Simulation summary

Within DFT (PBEsol), monoclinic Rh-Co-Ni compound Rh3Co4Ni in Pm is found to have a minimum first-shell distance around Rh of 2.485 Å and a maximum first-shell bond length around rhodium of 2.643 Å.